Simulation summary

formula; system; theory; remark; result
zirconium-oxygen glass (33.3 at.% Zr and 66.7 at.% O); point defect Yb_Zr, ⟨…⟩ over sites; HSE06; "this method missed its lab check; a learned potential made the glass; often inside a band"; "unrelaxed charge transition level from E_VBM, -1 → -2 in the -1 geometry 5.61 eV; -1 → -2 charge transition level below the conduction band bottom, atoms fixed in the relaxed structure of charge state -1 -0.40 eV"
amorphous TiO2; interstitial Au, mean over sites; HSE06; "this method missed its lab check; a learned potential made the glass; only 2 of 6 sites gave a value"; "unrelaxed charge transition level from E_VBM, -1 → 0 in the -1 geometry 2.09 eV; -1 → 0 charge transition level below the conduction band bottom, atoms fixed in the relaxed structure of charge state -1 2.14 eV"
tantalum-oxygen glass (28.6 at.% Ta and 71.4 at.% O); point defect Bᵢ, ⟨…⟩ over sites; HSE06; "this method missed its lab check; a learned potential made the glass"; "unrelaxed charge transition level from E_VBM, +2 → +3 in the +2 geometry 2.92 eV; +2 → +3 charge transition level below the conduction band bottom, atoms fixed in the relaxed structure of charge state +2 1.98 eV; unrelaxed charge transition level from E_VBM, +1 → +2 in the +1 geometry 2.57 eV; +1 → +2 charge transition level below the conduction band bottom, atoms fixed in the relaxed structure of charge state +1 2.32 eV"
hafnium-silicon-oxygen glass (16.7 at.% Hf, 16.7 at.% Si and 66.7 at.% O); point defect V_O, ⟨…⟩ over sites; HSE06; "this method missed its lab check; a learned potential made the glass; only 1 of 12 sites gave a value"; "unrelaxed charge transition level from E_VBM, 0 → -1 in the 0 geometry 6.27 eV; 0 → -1 charge transition level below the conduction band bottom, atoms fixed in the relaxed structure of charge state 0 -0.23 eV"
amorphous Al2SiO5; As on Al's site, mean over sites; HSE06; "this method missed its lab check; a learned potential made the glass; HSE06 spreads holes too much in silica"; "unrelaxed charge transition level from E_VBM, -1 → 0 in the -1 geometry 2.23 eV; -1 → 0 charge transition level below the conduction band bottom, atoms fixed in the relaxed structure of charge state -1 3.50 eV"
aluminum-nitrogen-oxygen glass (42.9 at.% Al, 14.3 at.% N and 42.9 at.% O); point defect Au_Al, ⟨…⟩ over sites; HSE06; "this method missed its lab check in oxides; a learned potential made the glass"; "unrelaxed charge transition level from E_VBM, -2 → -1 in the -2 geometry 1.16 eV; -2 → -1 charge transition level below the conduction band bottom, atoms fixed in the relaxed structure of charge state -2 3.37 eV"
hafnium-oxygen glass (33.3 at.% Hf and 66.7 at.% O); point defect P_O, ⟨…⟩ over sites; HSE06; "this method missed its lab check; a learned potential made the glass"; "unrelaxed charge transition level from E_VBM, 0 → +1 in the 0 geometry 2.45 eV; 0 → +1 charge transition level below the conduction band bottom, atoms fixed in the relaxed structure of charge state 0 3.16 eV; unrelaxed charge transition level from E_VBM, 0 → -1 in the 0 geometry 4.68 eV; 0 → -1 charge transition level below the conduction band bottom, atoms fixed in the relaxed structure of charge state 0 0.94 eV; unrelaxed charge transition level from E_VBM, -1 → 0 in the -1 geometry 1.67 eV; -1 → 0 charge transition level below the conduction band bottom, atoms fixed in the relaxed structure of charge state -1 3.95 eV"
amorphous Zr2Al2O7; Sc on Al's site, mean over sites; HSE06; "this method missed its lab check; a learned potential made the glass; only 2 of 6 sites gave a value"; "unrelaxed charge transition level from E_VBM, +1 → 0 in the +1 geometry 2.47 eV; +1 → 0 charge transition level below the conduction band bottom, atoms fixed in the relaxed structure of charge state +1 2.74 eV"
amorphous InGaZnO4; Li on Zn's site, mean over sites; HSE06; "this method missed its lab check; a learned potential made the glass"; "unrelaxed charge transition level from E_VBM, 0 → -1 in the 0 geometry 2.36 eV; 0 → -1 charge transition level below the conduction band bottom, atoms fixed in the relaxed structure of charge state 0 0.33 eV"
hafnium-silicon-nitrogen-oxygen glass (18.2 at.% Hf, 18.2 at.% Si, 18.2 at.% N and 45.5 at.% O); point defect Ge_Si, ⟨…⟩ over sites; HSE06; "this method missed its lab check in oxides; a learned potential made the glass"; "unrelaxed charge transition level from E_VBM, -1 → 0 in the -1 geometry 1.60 eV; -1 → 0 charge transition level below the conduction band bottom, atoms fixed in the relaxed structure of charge state -1 2.83 eV; unrelaxed charge transition level from E_VBM, -1 → -2 in the -1 geometry 4.17 eV; -1 → -2 charge transition level below the conduction band bottom, atoms fixed in the relaxed structure of charge state -1 0.29 eV; unrelaxed charge transition level from E_VBM, -2 → -1 in the -2 geometry 1.39 eV; -2 → -1 charge transition level below the conduction band bottom, atoms fixed in the relaxed structure of charge state -2 2.95 eV"
lanthanum-silicon-oxygen glass (18.2 at.% La, 18.2 at.% Si and 63.6 at.% O); electrons trapped by the film itself, ⟨…⟩ over sites; HSE06; "this method missed its lab check; a learned potential made the glass"; "unrelaxed charge transition level from E_VBM, -1 → 0 in the -1 geometry 3.81 eV; -1 → 0 charge transition level below the conduction band bottom, atoms fixed in the relaxed structure of charge state -1 2.03 eV; unrelaxed charge transition level from E_VBM, -2 → -1 in the -2 geometry 2.64 eV; -2 → -1 charge transition level below the conduction band bottom, atoms fixed in the relaxed structure of charge state -2 3.19 eV"
amorphous Si2N2O; Te on Si's site, mean over sites; HSE06; "this method missed its lab check in oxides; a learned potential made the glass; only 3 of 6 sites gave a value"; "unrelaxed charge transition level from E_VBM, +1 → 0 in the +1 geometry 1.65 eV; +1 → 0 charge transition level below the conduction band bottom, atoms fixed in the relaxed structure of charge state +1 3.22 eV"
lanthanum-oxygen glass (40 at.% La and 60 at.% O); point defect Fᵢ, ⟨…⟩ over sites; HSE06; "this method missed its lab check; a learned potential made the glass"; "unrelaxed charge transition level from E_VBM, 0 → -1 in the 0 geometry 2.29 eV; 0 → -1 charge transition level below the conduction band bottom, atoms fixed in the relaxed structure of charge state 0 2.44 eV"
Si₃N₄ glass; vanadium dopant on a Si site, ⟨…⟩ over sites; HSE06; "this method missed its lab check in oxides; a learned potential made the glass; only 3 of 6 sites gave a value"; "unrelaxed charge transition level from E_VBM, 0 → +1 in the 0 geometry 0.36 eV; 0 → +1 charge transition level below the conduction band bottom, atoms fixed in the relaxed structure of charge state 0 3.99 eV"
silicon-oxygen glass (33.3 at.% Si and 66.7 at.% O); point defect Te_Si, ⟨…⟩ over sites; HSE06; "this method missed its lab check; a learned potential made the glass; HSE06 spreads holes too much in silica"; "unrelaxed charge transition level from E_VBM, +2 → +1 in the +2 geometry 2.75 eV; +2 → +1 charge transition level below the conduction band bottom, atoms fixed in the relaxed structure of charge state +2 4.74 eV; unrelaxed charge transition level from E_VBM, +1 → 0 in the +1 geometry 2.58 eV; +1 → 0 charge transition level below the conduction band bottom, atoms fixed in the relaxed structure of charge state +1 4.91 eV; unrelaxed charge transition level from E_VBM, 0 → +1 in the 0 geometry 0.09 eV; 0 → +1 charge transition level below the conduction band bottom, atoms fixed in the relaxed structure of charge state 0 7.41 eV"
germanium-oxygen glass (33.3 at.% Ge and 66.7 at.% O); point defect N_O, ⟨…⟩ over sites; HSE06; "this method missed its lab check; a learned potential made the glass; often inside a band"; "unrelaxed charge transition level from E_VBM, 0 → +1 in the 0 geometry -0.13 eV; 0 → +1 charge transition level below the conduction band bottom, atoms fixed in the relaxed structure of charge state 0 5.39 eV"
amorphous TeO2; Mo on Te's site, mean over sites; HSE06; "this method missed its lab check; a learned potential made the glass; only 2 of 6 sites gave a value"; "unrelaxed charge transition level from E_VBM, 0 → -1 in the 0 geometry 3.90 eV; 0 → -1 charge transition level below the conduction band bottom, atoms fixed in the relaxed structure of charge state 0 0.05 eV"
lanthanum-aluminum-oxygen glass (20 at.% La, 20 at.% Al and 60 at.% O); point defect Hf_La, ⟨…⟩ over sites; HSE06; "this method missed its lab check; a learned potential made the glass; only 1 of 6 sites gave a value"; "unrelaxed charge transition level from E_VBM, +1 → 0 in the +1 geometry 5.54 eV; +1 → 0 charge transition level below the conduction band bottom, atoms fixed in the relaxed structure of charge state +1 -0.34 eV"
lanthanum-hafnium-oxygen glass (18.2 at.% La, 18.2 at.% Hf and 63.6 at.% O); point defect Ge_Hf, ⟨…⟩ over sites; HSE06; "this method missed its lab check; a learned potential made the glass"; "unrelaxed charge transition level from E_VBM, +1 → 0 in the +1 geometry 2.58 eV; +1 → 0 charge transition level below the conduction band bottom, atoms fixed in the relaxed structure of charge state +1 2.75 eV; unrelaxed charge transition level from E_VBM, -1 → 0 in the -1 geometry 1.66 eV; -1 → 0 charge transition level below the conduction band bottom, atoms fixed in the relaxed structure of charge state -1 3.65 eV; unrelaxed charge transition level from E_VBM, -1 → -2 in the -1 geometry 4.56 eV; -1 → -2 charge transition level below the conduction band bottom, atoms fixed in the relaxed structure of charge state -1 0.76 eV"
aluminum-oxygen glass (40 at.% Al and 60 at.% O); point defect Au_Al, ⟨…⟩ over sites; HSE06; "this method missed its lab check; a learned potential made the glass"; "unrelaxed charge transition level from E_VBM, -2 → -1 in the -2 geometry 1.35 eV; -2 → -1 charge transition level below the conduction band bottom, atoms fixed in the relaxed structure of charge state -2 4.12 eV"
amorphous Y2O3; interstitial C, mean over sites; HSE06; "this method missed its lab check; a learned potential made the glass; only 1 of 5 sites gave a value"; "unrelaxed charge transition level from E_VBM, +4 → +3 in the +4 geometry 4.48 eV; +4 → +3 charge transition level below the conduction band bottom, atoms fixed in the relaxed structure of charge state +4 0.62 eV"
amorphous ZnSnO3; N on O's site, mean over sites; HSE06; "this method missed its lab check; a learned potential made the glass"; "unrelaxed charge transition level from E_VBM, -1 → 0 in the -1 geometry 0.55 eV; -1 → 0 charge transition level below the conduction band bottom, atoms fixed in the relaxed structure of charge state -1 1.92 eV"
zirconium-silicon-oxygen glass (16.7 at.% Zr, 16.7 at.% Si and 66.7 at.% O); point defect H_O, ⟨…⟩ over sites; HSE06; "this method missed its lab check; a learned potential made the glass; only 3 of 6 sites gave a value"; "unrelaxed charge transition level from E_VBM, 0 → +1 in the 0 geometry 3.36 eV; 0 → +1 charge transition level below the conduction band bottom, atoms fixed in the relaxed structure of charge state 0 2.23 eV; unrelaxed charge transition level from E_VBM, -1 → 0 in the -1 geometry 1.96 eV; -1 → 0 charge transition level below the conduction band bottom, atoms fixed in the relaxed structure of charge state -1 3.53 eV"
aluminum-hafnium-oxygen glass (25 at.% Al, 12.5 at.% Hf and 62.5 at.% O); point defect H_O, ⟨…⟩ over sites; HSE06; "this method missed its lab check; a learned potential made the glass; only 2 of 6 sites gave a value"; "unrelaxed charge transition level from E_VBM, -1 → 0 in the -1 geometry 2.41 eV; -1 → 0 charge transition level below the conduction band bottom, atoms fixed in the relaxed structure of charge state -1 3.22 eV"